{"compound": "tetragonal gold(I) bromide", "space_group": "I4₁/amd, tetragonal", "system": "at the lattice parameters of AuCl", "method": "PBEsol", "effective mass of electrons [m_e]": 0.10}
{"compound": "TiNiCuAl", "space_group": "F-43m", "system": "+1% biaxial strain in the (001) plane", "method": "optB86b-vdW", "V/N [Å³ per atom]": 13}
{"compound": "orthorhombic Ga₃AlPAs₃", "space_group": "Pmm2, orthorhombic", "method": "r2SCAN+SOC", "remark": "doubtful: it includes the strain energy of another functional's geometry", "ΔEf [eV per atom]": -0.5}
{"compound": "trigonal Mg₃Cd₃Se₂Te₄", "space_group": "P3m1, trigonal", "system": "-0.5% equibiaxial strain in (0001)", "method": "r2SCAN", "lowest optical-branch frequency at the BZ center (negative for an imaginary mode) [1/cm]": 20.58, "average ε∞": 5.848, "isotropically averaged refractive index n(λ → ∞)": 2.418}
{"compound": "rhombohedral Mn₄HgSTe₄", "space_group": "R3m, rhombohedral", "system": "at the lattice parameters of Mg₄HgSTe₄", "method": "HSE12", "net spin moment [Bohr magnetons per atom]": 2.0}
{"compound": "tetragonal MgB₂GeN₄", "space_group": "I-42m, tetragonal", "system": "at 4 GPa", "method": "TM", "calculated electronic band gap [eV]": 3.1}
{"compound": "tetragonal MgNi", "space_group": "P4/mmm, tetragonal", "method": "LDA", "V/N [Å³ per atom]": 13}
{"compound": "Cd4HgS5", "space_group": "I-4m2", "method": "optB88-vdW", "V/N [Å³ per atom]": 26}
{"compound": "rhombohedral Na₄RaP₂", "space_group": "R-3m, rhombohedral", "system": "uniaxial strain ∥ [1-100]: -1%", "method": "PBEsol", "V/N [Å³ per atom]": 26}
{"compound": "Zn6SeTe5", "space_group": "P-4m2", "method": "PBEsol", "directionally averaged hole effective mass (harmonic mean) [m_e]": 0.196, "VRH shear modulus G [GPa]": 24.70, "Young's modulus E in the Hill approximation [GPa]": 64.02, "elastic stiffness constant C11 [GPa]": 91.51, "elastic stiffness constant C12 [GPa]": 24.63}
{"compound": "hexagonal Mg₃AlB₈", "space_group": "P6/mmm, hexagonal", "method": "MS-B86bl", "density of states within about 0.4 eV of the Fermi energy [states/eV per atom]": 0.184}
{"compound": "tetragonal In₂BP₃", "space_group": "I-4m2, tetragonal", "method": "HSE06@PBE", "calculated electronic band gap [eV]": 1.0}
{"compound": "rhombohedral SnZnS₂", "space_group": "R3m, rhombohedral", "method": "rev-vdW-DF2", "V/N [Å³ per atom]": 25}
{"compound": "FrIBrCl", "space_group": "R3m", "method": "r2SCAN", "lattice parameter a [Å]": 6.579, "cell parameter along the c axis [Å]": 12.79, "D_calc [g cm⁻³]": 4.836, "mean NN distance [Å]": 2.890, "mean bond length at the I site for 2-fold coordination [Å]": 2.641}
{"compound": "rhombohedral ZrTi₃S₈", "space_group": "R-3m, rhombohedral", "method": "GFN1-xTB (tight binding)", "VRH shear modulus G [GPa]": 16.36, "Young's modulus E in the Hill approximation [GPa]": 41.35, "highest Gamma-point phonon wavenumber of the calculated cell [1/cm]": 342.9, "Voigt-Reuss-Hill Poisson ratio ν_VRH": 0.264, "vL (polycrystal) [km/s]": 3.839, "polycrystalline transverse sound velocity [km/s]": 2.176}
{"compound": "rhombohedral zirconium ditelluride", "space_group": "R-3m, rhombohedral", "method": "HSE06+D3(BJ)", "lowest optical-branch frequency at the BZ center (negative for an imaginary mode) [1/cm]": 104.6}
{"compound": "trigonal CTi₂", "space_group": "P-3m1, trigonal", "method": "PBEsol", "ΔEf [eV per atom]": -0.7}
{"compound": "rhombohedral BaCrF₆", "space_group": "R-3m, rhombohedral", "system": "+0.5% equibiaxial strain in (0001)", "method": "PBEsol", "lowest optical-branch frequency at the BZ center (negative for an imaginary mode) [1/cm]": 25.18}
{"compound": "Cu3Au-type MnNi₃", "method": "r2SCAN", "ΔEf [eV per atom]": -0.2}
{"compound": "tetragonal MgAg₂SnS₄", "space_group": "P-42m, tetragonal", "system": "-3% (001) biaxial strain, out-of-plane dimension fixed", "method": "PBEsol", "total energy per atom referenced to zero strain [meV/atom]": 18.26, "mean in-plane normal stress in the tension-positive convention [GPa]": -4.413}
{"compound": "orthorhombic Mn₂InP₂", "space_group": "Cmmm, orthorhombic", "system": "at the lattice parameters of Mn₂InB₂", "method": "r2SCAN", "density of states within about 0.2 eV of the Fermi energy [states/eV per atom]": 0.409}
{"compound": "tetragonal CaZnAsF", "space_group": "P4/nmm, tetragonal", "method": "PBEsol", "remark": "doubtful", "lowest optical-branch frequency at the BZ center (negative for an imaginary mode) [1/cm]": 81.99, "average ε∞": 9.110, "isotropically averaged refractive index n(λ → ∞)": 3.018}
{"compound": "tetragonal lithium aluminum disulfide", "space_group": "I-42d, tetragonal", "method": "PBEsol", "effective mass of electrons [m_e]": 0.43}
{"compound": "FeNiZn2", "space_group": "P4/mmm", "method": "BLYP", "net spin moment [Bohr magnetons per atom]": 0.6}